First-principles data

Q: What does vdW-DF2 give for WF6 on an otherwise clean Ru(10-10) surface (molecular adsorption, coverage 1.09 nm⁻²)?
A: The shortest adsorbate–surface W–Ru distance is 2.81 Å.